First-principles data

Formula	Space group	Functional	Theoretical direct band gap [eV]	Theoretical E_g (with SOC) [eV]
tetragonal K2 Si1 Te4 Zn1	I-42m	HSE06 hybrid DFT	1.78	1.43